First-principles data

Formula & System & Functional & Remark & Work function [eV] \\
\hline
vanadium diselenide & free-standing 2D crystal & r2SCAN & doubtful & 4.96 \\
Ta$_{4}$SeTe & free-standing 2D crystal, ΔL/L$_{0}$ = +2.25% along the in-plane direction orthogonal to a shortest lattice vector, other dimensions clamped & PBEsol & doubtful & 3.94 \\
AgGaSSe & sheet, on the lattice of InGaSSe & PBE+D4 & doubtful & 5.28 \\
tantalum diselenide & free-standing 2D crystal & r2SCAN & - & 4.74 \\
chromium ditelluride & free-standing 2D crystal, uniaxial strain ε$_{xx}$ = +1.6%, x ∥ shortest lattice vector & PBE & - & 5.06 \\
TiSnS$_{4}$ & free-standing 2D crystal & PBE+SOC & - & 6.26 \\
GST124 & free-standing 2D crystal, biaxial in-plane strain ε = +3% & PBEsol+SOC & doubtful & 4.69 \\
MoReSe$_{4}$ & free-standing 2D crystal, biaxial in-plane strain ε = +0.75% & PW91 & - & 4.35 \\
CoPd5Cl2 & sheet & PBE & - & 5.73 \\
indium(III) telluride & free-standing 2D crystal & r2SCAN & - & 5.65 \\
TaSnS$_{4}$ & free-standing 2D crystal & LDA & - & 5.76 \\
SnTiSe3Te & sheet & PBEsol & doubtful & 5.20 \\
GeSb$_{2}$Se$_{4}$ & free-standing 2D crystal, biaxial in-plane strain ε = +2.4% & optB86b-vdW & doubtful & 5.19 \\
TiSTe & sheet, +2% biaxial strain in its plane & RPBE & doubtful & 4.90 \\
tungsten ditelluride & free-standing 2D crystal & PBE & - & 4.43 \\
gallium antimonide & free-standing 2D crystal, at the lattice parameters of AlSb & LDA & - & 4.47 \\
TiSe2 & sheet & HSE06 & doubtful: this k-mesh is coarse for a metal & 5.12 \\
WSSe & sheet, on the lattice of SnSSe & WC & doubtful & 5.29 \\
VTe2 & sheet & PBEsol & - & 5.06 \\
HfTe2 & sheet & PBEsol & - & 4.75 \\
manganese phosphorus trisulfide & free-standing 2D crystal & optB86b-vdW & not the ground state & 5.21 \\
NbWTe4 & isolated sheet, +2% biaxial strain in its plane & LDA & - & 5.24 \\
Pd$_{5}$AlI$_{2}$ & free-standing 2D crystal, uniaxial ΔL/L$_{0}$ = +1.5% along the in-plane direction orthogonal to a shortest lattice vector & PBE & - & 4.28 \\
MoTaS$_{2}$Te$_{2}$ & free-standing 2D crystal & PBEsol & - & 4.49 \\